compound, space group, functional, HSE06 Fermi surface complexity factor for electrons, effective mass m* of electrons along the axis of smallest mass from the HSE06 hybrid functional [m_0], HSE06 electron effective mass along the heaviest direction [m_0], min[E_CB2(k) − E_CB1(k)] for k near the CBM (HSE06) [eV], assured electron Fermi-surface complexity factor Nv*K* at the HSE06 level, assured electron DOS mass mde calculated with the HSE06 hybrid functional [m_0]
Cd2SnSiAs4, I-4, HSE, 0.9, 0.07, 0.07, 0.97, 0.9, 0.06